r2SCAN+rVV10 with HSE06 band edges run on Im-3m Na(100) on Fm-3m ScN(100) (remark: this method failed a lab check: a barrier's change between two metals on one substrate) finished: electron barrier height = -0.18 eV, hole barrier height = 1.10 eV
r2SCAN+rVV10 with HSE06 band edges run on Al(110)/GaTe monolayer contact (remark: this method failed a lab check: a barrier's change between two contacts, against spectra) finished: electron barrier height = 0.511 eV, hole barrier height = 1.611 eV
r2SCAN+rVV10 with HSE06 band edges run on TiAl(110) [P4/mmm] deposited on SrBi2Ta2O9(100) [Cmc2_1] (remark: this method failed a lab check: a barrier's change between two metals on one substrate) finished: electron barrier height = 1.32 eV, hole barrier height = 2.41 eV
r2SCAN+rVV10 with HSE06 band edges run on Pnma Ir3Si4(100) on Pbcm TlF(001) (remark: this method failed a lab check: a barrier's change between two metals on one substrate) finished: electron barrier height = 0.50 eV, hole barrier height = 3.00 eV
r2SCAN with hybrid band edges run on a-Nb0.8Ti0.2O1.46N0.63 deposited on 4H-SiC (remark: a learned potential made the glass; this method failed a lab check: barrier for electrons) finished: electron injection barrier = -0.852 eV
r2SCAN with HSE06 band edges run on Be4B on SiGe(110) (remark: this method failed its lab check) finished: electron barrier height = 0.22 eV, hole barrier height = 0.81 eV
r2SCAN+rVV10 with HSE06 band edges run on CoPt(001) [P4/mmm] deposited on ZnAl2O4(100) [Fd-3m] (remark: this method failed a lab check: a barrier's change between two metals on one substrate) finished: electron barrier height = 2.42 eV, hole barrier height = 3.62 eV
r2SCAN with HSE06 band edges run on Zr2Ga contact to 6H-SiC(0001) (remark: this method failed its lab check) finished: electron barrier height = 0.76 eV, hole barrier height = 2.15 eV
HSE run on Al-doped PtSi(110)/Si(111) interface (Al on Si site), impurity sheet density 1.3×10¹⁴ cm⁻² (remark: an idealized interface; the same calculation in r2SCAN failed its lab check) finished: electron SBH = 0.64 eV, p-type Schottky barrier height = 0.51 eV
r2SCAN with HSE06 band edges run on V3Pd contact to AlGaN2(10-10) (remark: this method failed its lab check) finished: electron barrier height = 1.57 eV, hole barrier height = 2.62 eV
r2SCAN+rVV10 with HSE06 band edges run on P63/mmc V2AlC(0001) on Fm-3m GeTe(111) (remark: this method failed a lab check: a barrier's change between two metals on one substrate) finished: electron barrier height = -0.14 eV, hole barrier height = 0.43 eV
r2SCAN with HSE06 band edges run on VNi2 contact to H-terminated diamond(111) (remark: this method failed its lab check) finished: electron barrier height = 4.49 eV, hole barrier height = 0.80 eV
r2SCAN with HSE06 band edges run on IrGe contact to SiGe(110) finished: electron barrier height = 0.86 eV, hole barrier height = 0.18 eV
r2SCAN+rVV10 with HSE06 band edges run on P63/mmc MnSb(10-11) on P-3m1 CaZn2P2(0001) (remark: this method failed a lab check: a barrier's change between two metals on one substrate) finished: electron barrier height = 0.80 eV, hole barrier height = 0.70 eV
r2SCAN+rVV10 with HSE06 band edges run on P-3m1 TiSe2(0001) on P41212 TeO2(101) (remark: this method failed a lab check: a barrier's change between two metals on one substrate) finished: electron barrier height = 2.50 eV, hole barrier height = 1.62 eV
r2SCAN with HSE06 band edges run on Mo2C contact to H-terminated diamond(110) (remark: this method failed its lab check) finished: electron barrier height = 4.87 eV, hole barrier height = 0.42 eV